First-principles data

HSE06 hybrid DFT run on Ge-I, Zn interstitial (Zn_i), at the measured lattice, charge +1, spin 1/2, about Td symmetry, nucleus: Ge with 4 Ge at 2.45 to 2.51 Å and 1 Zn at 2.87 Å, 2.87 Å from the atom with the most spin, mean of 6 alike (remark: probably depends on the cell's size; the isotropic part lacks core polarization) finished: smallest-magnitude principal value of the ⁷³Ge hyperfine tensor = -12.1 MHz, ⁷³Ge hyperfine principal value A2 (ordered by magnitude) = -12.4 MHz, germanium-73 hyperfine interaction along the principal axis of strongest coupling = -12.7 MHz
HSE06 hybrid DFT run on rutile GeO2 (P4_2/mnm), Ru substitutional on Ge (Ru_Ge), charge 0, spin 1, about D2h symmetry, nucleus: Ge with 6 O at 1.88 to 1.91 Å, 3.44 Å from the atom with the most spin, mean of 4 alike (remark: the isotropic part lacks core polarization) finished: smallest-magnitude principal value of the ⁷³Ge hyperfine tensor = 0.94 MHz, ⁷³Ge hyperfine principal value A2 (ordered by magnitude) = 1.03 MHz, germanium-73 hyperfine interaction along the principal axis of strongest coupling = 1.09 MHz
HSE06 hybrid DFT run on alpha-Al2O3, Ge-Zn pair (Ge_Al–Zn_Al), charge +1, spin 1/2, about C1 symmetry, nucleus: Ge with 6 O at 1.81 to 1.96 Å, part of the defect, 3.22 Å from the atom with the most spin (remark: the isotropic part lacks core polarization) finished: smallest-magnitude principal value of the ⁷³Ge hyperfine tensor = 1.12 MHz, ⁷³Ge hyperfine principal value A2 (ordered by magnitude) = 1.19 MHz, germanium-73 hyperfine interaction along the principal axis of strongest coupling = 1.27 MHz
HSE06 hybrid DFT run on baddeleyite (ZrO2), Ge-Nb pair (Ge_Zr–Nb_Zr), charge -2, spin 1/2, about C1 symmetry, nucleus: Ge with 3 O at 1.95 to 2.02 Å, part of the defect, 3.09 Å from the atom with the most spin (remark: the isotropic part lacks core polarization) finished: smallest-magnitude principal value of the ⁷³Ge hyperfine tensor = 3.80 MHz, ⁷³Ge hyperfine principal value A2 (ordered by magnitude) = 4.63 MHz, germanium-73 hyperfine interaction along the principal axis of strongest coupling = 4.77 MHz
HSE06 hybrid DFT run on hexagonal La2O3 (P-3m1), Ge on La's site next to interstitial H, charge +1, spin 1/2, about Cs symmetry, nucleus: Ge with 4 O at 1.86 to 1.93 Å, part of the defect and with the most spin (remark: this charge is never the stable one; the isotropic part lacks core polarization) finished: smallest-magnitude principal value of the ⁷³Ge hyperfine tensor = -569 MHz, ⁷³Ge hyperfine principal value A2 (ordered by magnitude) = -569 MHz, germanium-73 hyperfine interaction along the principal axis of strongest coupling = -607 MHz
HSE06 hybrid DFT run on zinc blende Si0.5Ge0.5, Mn interstitial (Mn_i), an ordered alloy, charge +1, spin 2, about C3v symmetry, nucleus: Ge with 4 Si at 2.39 to 2.40 Å, 4.9 Å from the atom with the most spin, mean of 3 alike (remark: the isotropic part lacks core polarization) finished: smallest-magnitude principal value of the ⁷³Ge hyperfine tensor = -1.28 MHz, ⁷³Ge hyperfine principal value A2 (ordered by magnitude) = -1.31 MHz, germanium-73 hyperfine interaction along the principal axis of strongest coupling = -2.06 MHz